First-principles data

zinc at the (21-31) twin interface in hexagonal close-packed ruthenium (boundary loaded with 1.07 solute atoms per nm²) was studied in r2SCAN meta-GGA (remark: this method missed its lab check), where its lowest segregation energy E<sub>seg</sub>,min with respect to the most stable solute site in bulk Ru (negative if bound) equals -0.63 eV.